Computed values

Calculations on rhombohedral BiAlO3 (No. 161) (wavelength: 1064) with at 1064 nm, r2SCAN carried to HSE06's gap by Miller's rule yield a maximum phase-matched effective nonlinear coefficient at 1064 nm of 0.00 pm/V, a NLO FOM d²/n³ (phase-matched, 1064 nm) of 0.00 pm²/V², a powder SHG coefficient at 1064 nm of 8.66 pm/V and a largest nonlinear optical coefficient d at 1064 nm with all waves polarised in the same direction of 12.18 pm/V.